Computed values

| compound | space group | case | theory | remark | result |
|---|---|---|---|---|---|
| TiPt2Al5 | I4/mmm | +2.4% uniaxial strain along [100], other dimensions held | LDA | - | theoretical band gap Eg 0.0 eV |
| ordered Cs2Se0.25S0.25Te0.5 | P2/m | - | r²SCAN | - | electron effective mass 0.34 mₑ |
| Ti4MnMoNi2 | P4/mmm | - | PBEsol | without LO-TO splitting | highest phonon wavenumber at q = 0 (without LO–TO splitting) 329 cm⁻¹ |
| V3MoC4 | P4/mmm | - | PBEsol | - | atomic volume 9 Å^3/atom |
| YTiAu6 | P1 | P1 order with 50% unlike pairs | PBEsol | - | mean density of states in a window of roughly ±0.4 eV centred on EF 0.514 states/eV per atom; energy per atom referenced to the Pmm2 atomic arrangement 4.304 meV atom⁻¹ |
| rhombohedral LaFeO3 | R-3c | +1% uniaxial strain along [11-20] | HSE06 | doubtful: the cells may differ in a second way, such as a distortion that only some of them made, so their differences needn't come from the stated change | theoretical band gap Eg 1.9 eV |
| TaNbCN | R-3m | +3.6% uniaxial strain along [0001] | r²SCAN | - | atomic volume 11 Å^3/atom |
| ordered InP0.25Sb0.75 | R3m | -0.75% uniaxial strain along [0001] | LDA | - | mean density of states in a window of roughly ±0.2 eV centred on EF 0.054 states/eV per atom |
| CS2 | P42/mnm | at 4 GPa | LDA | - | atomic volume 19 Å^3/atom |
| W3VTe8 | P-6m2 | - | LDA | - | net spin moment 0.1 Bohr magnetons per atom |
| TiMoCo10 | R-3 | - | EAM (force field) | - | single-crystal elastic constant C44 43.50 GPa; Poisson's ratio (Voigt–Reuss–Hill average) 0.385; longitudinal wave speed cL in a polycrystal 5.034 km/s; polycrystalline transverse sound velocity 2.177 km/s; Debye temperature from elastic constants 319.5 K |
| Sr2CoB2O6 | C2/m | - | PBEsol | - | E_f -2.5 eV atom⁻¹ |